parallel bilayer of Bi2Se3 on InSe midway between AbbA BcAbC and AbbA CaBcA stacking, site letters run upward, cations lowercase and anions uppercase, layers constrained to equal in-plane lattice constants; optB86b-vdW (remark: not checked against measurements; sensitive to the choice of valence shells); energy relative to AbbA BcAbC stacking 20.88 meV per unit cell; interlayer spacing d (between the facing atomic planes) 3.037 angstrom